First-principles data

UBr₃F in C2/m, No. 12; r2SCAN+rVV10; hole mass within layers 11 m_e; hole density of states mass 7.4 m_e; effective density of valence states at 300 K 5.1e+20 per cm³; distance to the next valence band of its spin 0.00 eV; distance to the valence top of the other spin 1.16 eV
Rh4CuGa3 in R-3m; r²SCAN; colour CIELAB (L*) 76; colour CIELAB (a*) 0.00; colour CIELAB (b*) -2; colour CIELAB (C*) 2